Calculated properties

Task: estimate the DFT-HSE06 result for KGeON (Pca2$_{1}$).
Answer: calculated band gap 4.47 eV